{"formula": "amorphous In-Ga-Zn oxide (In:Ga:Zn = 1:3:6)", "case": "O atom (bonded to 1 In, 1 Ga and 1 Zn; 3.18 Å from the defect) at an O vacancy holding one H (charge -1; as H on metal; the missing O was bonded to 1 Ga and 3 Zn; nearest metals Zn at 1.5 Å, Ga at 1.7 Å, Zn at 2.0 Å, Zn at 2.3 Å and Ga at 3.4 Å)", "xc": "r2SCAN", "remark": "not checked against measurements; a learned potential made the glass; metals trap two of the electrons, and in HSE06 such forms are almost never as stable as charge +1; without the cell's charged background, about 0.2 eV higher per unit of positive charge; with the core hole its sign may differ", "initial-state ΔBE(O 1s) vs. the O mean in the defect-free film [eV]": -0.71, "change in the atom's initial-state O 1s binding energy on introducing the defect [eV]": -0.39}
{"formula": "amorphous In-Ga-Zn oxide (In:Ga:Zn = 2:1:3)", "case": "In atom (neighbours O at 2.11, 2.13, 2.18, 2.22, 2.27 and 2.36 Å; nearest metal In at 3.07 Å; 4.39 Å from the defect) at an O vacancy with one H 2.1 Å away (charge 0; as H on metal; the missing O was bonded to 2 In, 1 Ga and 1 Zn; the metals nearest to the vacant site are In at 1.7 Å, In at 1.8 Å, Ga at 2.5 Å, Zn at 2.6 Å and Zn at 3.2 Å)", "xc": "LAK on r2SCAN geometries", "remark": "a learned potential made the glass; this form is never the stable one in HSE06", "s contribution to the local spin moment in the PAW sphere [electrons]": -0.001, "p-projected spin density integrated over the atomic PAW sphere [electrons]": -0.001, "d-projected spin population within the atomic PAW sphere [electrons]": 0.000}
{"formula": "Si", "sg": "Fd-3m", "case": "vanadium on the silicon site at the undissociated 60° dislocation, Burgers vector 1/2⟨110⟩, line along ⟨110⟩, glide plane (111), core structure: glide set, with a 5/7 ring and its core atoms paired along the line, one defect per 15.4 Å of line", "xc": "HSE06 on r2SCAN geometries", "remark": "not checked against measurements", "stable q (core site, EF − EV = Eg/2) [e]": 0.00, "most stable charge state in the bulk with the Fermi level at mid-gap [e]": -1, "0/-1 charge-state transition energy in the bulk crystal, away from the dislocation, referenced to the bulk valence band edge [eV]": 0.23}
{"formula": "ZrB2", "sg": "P6/mmm", "case": "bound C–vacancy pair, with the vacancy on the B site,, C coordinated by 3 B", "xc": "r2SCAN", "q_Bader(C) [e]": -2.03, "carbon atomic volume V from Bader partitioning [Å3]": 11.8}